{"formula": "C diffusion along the Σ7 (321)[-111] symmetric tilt grain boundary in fcc Cu", "xc": "r2SCAN", "remark": "this method missed its lab check", "energy of the substitutional C above the most stable state of C there [eV]": 0.32, "energy of the interstitial C above the most stable state of C there [eV]": 0.00}